Calculated properties

Crystal; Symmetry; Case; Method; Remark; Result
Mo2C; Pbcn; Mn on C's site; optB86b-vdW on r²SCAN geometries; not checked against measurements; solution energy of Mn relative to bulk Mn and diamond 4.24 eV
Ga-Zn-O in the amorphous phase (Ga:Zn at. ratio 2:1); -; "O atom (bonded to 2 Ga and 1 Zn; 3.48 Å from the defect) at an O vacancy (charge 0; the missing O was bonded to 3 Ga; nearest metals Ga at 1.5 Å, Ga at 1.9 Å, Ga at 2.2 Å, Ga at 3.1 Å and Zn at 3.4 Å)"; r²SCAN; "not checked against measurements; a learned potential made the glass; includes a lasting rearrangement of the glass; with the core hole its sign may differ"; "ΔE_B(O 1s, initial state) with respect to the pristine-film O average -0.39 eV; initial-state chemical shift of the O 1s XPS binding energy from the same atom's defect-free value -0.13 eV"
cubic BAs; F4̄3m, No. 216; uniaxial tension along [100] superimposed on a constant hydrostatic pressure of 8 GPa, other stress components relaxed, stress and strain relative to the hydrostatic state; PBEsol; -; "true tensile stress at 30% strain 59.7 GPa; true tensile stress at 32.5% strain 59.1 GPa; true tensile stress at 35% strain 57.3 GPa"
amorphous In-Ga-Zn oxide (In:Ga:Zn = 1:4:1); -; "Ga atom (bonded to 4 O; 3.81 Å from the defect) at an O vacancy (charge +2; the missing O was bonded to 1 In, 2 Ga and 1 Zn; nearest metals In at 2.4 Å, Ga at 2.5 Å, Zn at 2.7 Å, Ga at 2.8 Å and Zn at 3.2 Å)"; r²SCAN; "not checked against measurements; a learned potential made the glass; includes a lasting rearrangement of the glass; without the cell's charged background, about 0.2 eV higher per unit of positive charge; with the core hole its sign may differ"; "ΔE_B(Ga 1s, initial state) with respect to the pristine-film Ga average -0.27 eV; initial-state chemical shift of the Ga 1s XPS binding energy from the same atom's defect-free value -0.09 eV"
third transition state in the aqueous cleavage of the Si-Si bond of Si(OH)F-Si on an edge of a ten-atom cage cut from silicon and capped with H, as on a (100) face (a cluster model of silicon) by HF2⁻ with NH4⁺; -; "3 further explicit waters, etchant at 1 mol/L, its parts already together, associative path; at this point: 2 H transfers"; ωB97M-V/SMD//B3LYP-D4; -; "net atomic charge of the silicon centre from intrinsic atomic orbitals 1.64 e; charge of the departing Si atom in the intrinsic atomic orbital basis -0.30 e"
transition state of the gas-phase reaction Ru(cyclo[CHCHCHCHN])(EtCp) + Si(CH3)(OSiH3)3 → Ru(cyclo[CHCHCHCHN])(CH3) + Si(OSiH3)3(cyclo[C(CH2CH3)CHCHCHCH]); -; "singlet path, step 1 of 2; second reactant: a molecular model of a methyl; surface modeled: a low-k organosilicate"; ωB97X-D3(BJ); -; "imaginary frequency magnitude 120 cm-1; ruthenium–hydrogen interatomic distance for the additional bond joining the reactants 2.09 Å; bond order (Mayer) of the additional Ru···H bonding interaction between the reactants 0.14; ruthenium–silicon interatomic distance for the additional bond joining the reactants 2.53 Å; bond order (Mayer) of the additional Ru···Si bonding interaction between the reactants 0.52; net Hirshfeld charge on the first reactant moiety 0.25 e"
Al(CH3CH(CH2)CH3)(iPr-amd) adsorbed on Al-terminated Ni2Al3(10-11); -; iPr-amd: N,N'-diisopropylacetamidinate; rev-vdW-DF2; this method missed its lab check; formation energy ΔE_f with respect to solid aluminum and gaseous CH₄, NH₃ and H₂ 6.05 eV
IrO(acac) on Ir(100); -; acac: acetylacetonate; r²SCAN+rVV10//rev-vdW-DF2; the same calculation in rev-vdW-DF2 missed its lab check; formation energy ΔE_f with respect to solid iridium and gaseous CH₄, H₂O and H₂ 5.22 eV
Ge(100)-p(2×2) (clean, buckled dimers); -; "Sn atom (in C6H18N3Sn; bonded to 3 N, and to Ge of the surface) of the adsorbed product of the step Sn(NMe2)4 → Sn(NMe2)3* + NMe2*, surface concentration Γ = 0.78 nm⁻²"; PBEsol ΔSCF on r²SCAN+rVV10 geometries; "not checked against measurements; the product may have lower forms; less sure, as electrons probably drifted into a level that the hole pulls down"; chemical shift of the Sn 3d5/2 binding energy relative to Sn bonded to 4 N in gaseous Sn(NMe2)4 -0.12 eV
interstitial H atom close to the interface of a-Al₂O₃ with bixbyite-type In₂O₃(001); -; 2.6 Å into the bixbyite In2O3 from interface 2, bonded to 1 O at charge +1, bonded to 1 Al + 1 In at charge -1, Fermi level at the VBM of bixbyite In2O3, against H2 molecules; r²SCAN; "one site in one model; not checked against measurements"; "formation energy (q = +1) -2.00 eV; formation energy (q = 0) 2.49 eV"
HfZrO4; Pc; Sr on Hf's site next to W on Hf's site, polar orthorhombic phase, Hf and Zr in alternate (001) planes, charge -2, spin 1, about C1 symmetry, nucleus: Zr with 7 O at 2.04 to 2.25 Å, 3.43 Å from the atom with the most spin; HSE06; "hardly checked against measurements for such a metal; the isotropic part is numerically unsure by about 3 MHz; the isotropic part lacks core polarization"; "smallest-magnitude principal value of the ⁹¹Zr hyperfine tensor -5.33 MHz; ⁹¹Zr hyperfine interaction tensor eigenvalue of second-largest magnitude -5.91 MHz; ⁹¹Zr hyperfine interaction tensor eigenvalue of greatest magnitude -6.47 MHz"
Ti(CH₃)Cl* → Ti(CH₃)* + Cl* on Si/Ti-terminated Ti₅Si₃(0001); -; -; harmonic transition-state theory on rev-vdW-DF2; "this method missed its lab check on barriers; the program warned about an electronic state"; "log10 of the rate constant of the forward reaction in s⁻¹ at 200 °C 8.1; log10 of the rate constant of the forward reaction in s⁻¹ at 300 °C 8.9; log10 of the rate constant of the forward reaction in s⁻¹ at 400 °C 9.4; log10 k_b (s⁻¹ per site, unit coverages) at 300 °C 5.5"
amorphous In-Ga-Zn oxide (In:Ga:Zn = 2:3:1); -; "H atom (neighbours Ga at 1.74 Å (which has 4 O), In at 1.92 Å (5 O); nearest O at 2.59 and 2.65 Å) at an O vacancy holding one H (charge +1; as H on metal; the missing O was bonded to 2 In and 2 Ga; nearest metals In at 2.1 Å, Ga at 2.2 Å, Ga at 2.4 Å, In at 2.5 Å and Zn at 2.9 Å)"; HSE06 on r²SCAN geometries; "such values missed their lab check, which had only other elements; a learned potential made the glass"; "C_Q(²H) 0.050 MHz; electric field gradient asymmetry parameter 0.52"
GaAs(001)-c(4×4)α, otherwise clean; -; "reaction AsH2C(CH3)3(g) + CH3* → AsHC(CH3)3* + CH4(g) (exchange with a surface group; the molecule's H atom bonds to the surface group's C atom, and the rest of the molecule stays on the surface) at a surface Ga atom, one neighbouring As carries H, the dimer sits mid-block, 1.28 nm² cell"; transition-state theory on rev-vdW-DF2//r²SCAN+rVV10; not checked against measurements; "log10 of the surface reaction rate constant in s⁻¹, starting from the adsorbed state, at 400 °C 1.9; log10 of the surface reaction rate constant in s⁻¹, starting from the adsorbed state, at 550 °C 3.9; log10 of the surface reaction rate constant in s⁻¹, starting from the adsorbed state, at 700 °C 5.2"
P out-diffusion at Si-terminated NbSi₂(101̄2); -; 1.0 P atoms/nm², from the most stable subsurface site within 2.15 Å of the surface to the most stable surface site; RPBE on rescaled rev-vdW-DF2 geometries; "not checked against measurements; a host atom moved far off its site; metastable, as a structure with a displaced host atom lies over 1 eV lower; the saddle leads to a state with a displaced host atom"; zero-point-exclusive overall barrier height 0.01 eV
reaction Cu(Me-amd)* → Cu* + Me-amd* on Al-terminated θ-CuAl2(001) precovered with 15.7 Al per nm²; -; 1.46 nm² cell, Me-amd: N,N'-dimethylacetamidinate; rev-vdW-DF2; -; "breaking Cu-N bond distance at the TS 2.06 Å; modulus of the imaginary harmonic frequency of the transition structure on a rigid slab 62 cm-1; total net Bader charge of the adsorbed species in the TS geometry -1.65 e; ZPE difference between transition state and initial state -0.02 eV"
Ga-Zn-O in the amorphous phase (Ga:Zn at. ratio 5:1); -; "O atom (bonded to 3 Ga; 3.17 Å from the defect) at an O vacancy with one H 3.9 Å away (charge -1; as H on metal; the missing O was bonded to 2 Ga and 2 Zn; the metals nearest to the vacant site are Ga at 1.4 Å, Ga at 1.7 Å, Ga at 2.1 Å, Ga at 3.0 Å and Ga at 3.6 Å)"; HSE06 on r²SCAN geometries; "such values missed their lab check; a learned potential made the glass; metals trap two of the electrons"; C_Q(¹⁷O) 5.78 MHz
H interstitial near the amorphous HfO₂/amorphous SiO₂ interface; -; amorphous HfO₂ layer, 0.8 Å away from interface 1, bonded to 1 oxygen when the charge is +1 and to 2 hafnium when it is -1; r²SCAN; "one site in one model; the H stays a proton, with its electrons on the stack's own atoms; the same calculation in HSE06 missed its lab check"; disproportionation energy U_eff for 2 D^q → D^(q+1) + D^(q−1), q = 0 -2.52 eV
TiN; Fm-3m; Bi migration by the vacancy mechanism, on N's site, paired with a vacancy of N, rich limits set by the pure elements or spontaneous vacancies, ignoring other compounds; optB86b-vdW on r²SCAN geometries; "the same calculation in r2SCAN missed its lab check; diffusion in real samples may be far faster"; "Q with thermal equilibrium vacancies (Ti-rich limit) 2.66 eV; Q with thermal equilibrium vacancies (N-rich limit) 5.18 eV"
orthorhombic hafnium oxide HfO₂; Pca2₁, No. 29; La dopant on a Hf site (La_Hf), charge 0, spin 1/2, about C1 symmetry, nucleus: O with 1 O at 2.08 Å, 2 Hf at 2.09 to 2.10 Å and 1 La at 2.32 Å, with the most spin; HSE06; "a lower, rearranged state exists; the electron may be partly the host's own"; p-orbital spin population in the atom's PAW sphere 0.459 electrons
cobalt at the Σ19 (331)[11̄0] symmetric tilt grain boundary in fcc copper; -; substitutional solute on the Cu site, 0.9 atoms nm⁻²; PBEsol + Landauer transport; "the same calculation in r2SCAN missed its lab check on pure metals' clean boundaries; the solute hardly binds there; the solute's site lies off the boundary plane; what a magnetic solute adds depends strongly on the functional; may not be converged"; "increase in resistance-area product over the clean boundary 0.078 fΩ m²; RA 0.330 fΩ m²; average probability of electron reflection 27.6 %; areal Landauer conductance 0.8378 ×10¹⁵ S/m²"
cubic Y₂O₃; Ia3̄, No. 206; vacancy on the Y sublattice paired with a Ge dopant on an Y site (V_Y–Ge_Y), charge -2, on the Y site with 6 O at 2.28 Å and the Y site with 6 O at 2.25 to 2.33 Å, atom: Ge with 4 O at 1.76 to 1.82 Å, part of the defect; r²SCAN ΔSCF; such values missed their lab check; "Ge 2p core-level shift with respect to Ge_Y in the +1 charge state -0.81 eV; initial-state component of the Ge 2p XPS chemical shift, referenced to germanium substituting for yttrium in the +1 charge state -0.82 eV; final-state relaxation contribution to the Ge 2p BE shift (reference: Ge on the Y sublattice at charge +1) 0.01 eV"
cubic diamond (C); -; Ga on a lattice site (Ga_C), defect charge +1, total spin 1, approximate point group C3v; PBEsol on HSE06 geometries; probably depends on the cell's size; "summed spin population Σρ(C) 1.89 electrons; summed spin population Σρ(Ga) 0.11 electrons"
a shorted capacitor of wurtzite ZnO (0001) between NiAl(110) electrodes; -; 8 cation planes thick, CsCl-type NiAl strained to fit the film, abrupt single-domain model; LDA on r²SCAN+rVV10 geometries; "the same calculation in r2SCAN+rVV10 missed its lab check; carriers spilled into the film in r2SCAN+rVV10, so barriers and fields reflect a pinned band edge, not the interface; includes any change in the interface's bonding"; change in the interfacial barrier E_C − E_F on ferroelectric switching (P away from minus toward the electrode) -0.89 eV
amorphous Si₃₆F₈O₆₈ representing fluorosilicate glass (SiOF) with 7 at.% F; -; reaction Si-O + H2S → Si-SH + H-O of one molecule with one Si-O bond, one bond chosen for product stability, 1.63 Å long, coordination 4 O at the attacked Si and 2 Si at the leaving O, angle at that O 128°; PBE0-D3(BJ) on r²SCAN+rVV10 geometries; "the same calculation in r2SCAN+rVV10 missed its lab check on reaction energies; the glass is a bond-switching model"; ΔE_rxn (vs. free molecule + empty glass, negative = favourable) 0.06 eV
surface reaction HCOOH(ads) → COOH(ads) + H(ads) on Rh(111) precovered with 1.9 ethylcyclopentadienyl groups per nm²; -; slab area 1.57 × 10⁻¹⁴ cm² per cell; harmonic transition-state theory on rev-vdW-DF2; this method missed its lab check on clean surfaces' barriers; "log10 of the rate constant of the forward reaction in s⁻¹ at 200 °C 8.4; log10 of the rate constant of the forward reaction in s⁻¹ at 300 °C 9.1; log10 of the rate constant of the forward reaction in s⁻¹ at 400 °C 9.7; log10 k_b (s⁻¹ per site, unit coverages) at 300 °C 2.7"
a-In–Ga–Zn–O with cation ratio In:Ga:Zn = 10:1:1; -; "In atom (bonded to 5 O; 2.89 Å from the defect) (the lower in coupling of 2 such) at interstitial H (charge -1; as H on metal; nearest metals In at 1.8 Å, Ga at 2.3 Å, In at 2.9 Å, In at 2.9 Å and In at 3.7 Å)"; HSE06 on r²SCAN geometries; "such values missed their lab check, which had only other elements; a learned potential made the glass; usually not the lowest form at this charge"; ¹¹⁵In quadrupolar coupling constant C_Q -238 MHz
a-In–Ga–Zn–O with cation ratio In:Ga:Zn = 4:1:1; -; "In atom (bonded to 5 O; to 6 O without the defect; 2.76 Å from the defect) at an O vacancy holding one H (charge +1; as H on metal; the missing O was bonded to 4 In; nearest metals In at 2.1 Å, In at 2.2 Å, In at 2.3 Å, In at 2.8 Å and In at 3.8 Å)"; r²SCAN; "not checked against measurements; a learned potential made the glass; without the cell's charged background, about 0.2 eV higher per unit of positive charge; with the core hole its sign may differ"; "ΔE_B(In 1s, initial state) with respect to the pristine-film In average -0.06 eV; initial-state chemical shift of the In 1s XPS binding energy from the same atom's defect-free value 0.26 eV"
Ca and Hf co-doped wurtzite GaN (16.7% and 16.7% of cation sites, respectively); -; (0001)-oriented film at +2% biaxial strain, single Ga₃₂Ca₈Hf₈N₄₈ special quasirandom structure, lowest unconstrained polarization-switching path found for 48 formula units; r²SCAN; not checked against measurements; activation barrier for ferroelectric switching 58.7 meV per formula unit
Zr₂Al₂O₇ glass; -; reaction Zr-O + NH3 → Zr-NH2 + H-O of one molecule with one Zr-O bond, encounter complex at a typical 2.17 Å bond, attacked Zr 8-fold coordinated by O, leaving O bound to 1 Al and 2 Zr at 97° and 112° to the bond; r²SCAN+rVV10; "a learned potential made the glass; other bonds change too"; "distance of the departing oxygen atom from the attacked zirconium atom 2.14 Å; distance between the attacked Zr and the N of the molecule 4.52 Å; distance between the attacking molecule's nitrogen and the transferring hydrogen 1.03 Å; internuclear distance r from the migrating H to the leaving-group O 1.84 Å"
In₂O₃ in the amorphous phase; -; "In atom (bonded to 6 O; 3.74 Å from the defect) at an O vacancy (charge +2; the missing O was bonded to 4 In; nearest metals In at 2.1 Å, In at 2.3 Å, In at 2.6 Å, In at 2.7 Å and In at 3.3 Å)"; r²SCAN; "not checked against measurements; a learned potential made the glass; without the cell's charged background, about 0.2 eV higher per unit of positive charge; with the core hole its sign may differ"; "ΔE_B(In 1s, initial state) with respect to the pristine-film In average 0.17 eV; initial-state chemical shift of the In 1s XPS binding energy from the same atom's defect-free value 0.11 eV"
wurtzite GaN with 2.08% of the anions replaced by P; -; σ = 0, Ga₄₈PN₄₇ supercell; PBEsol; not checked against measurements; "static relative permittivity ε_r normal to c at constant strain 10.30; static dielectric constant parallel to c at constant strain, ε_∥^S 11.42"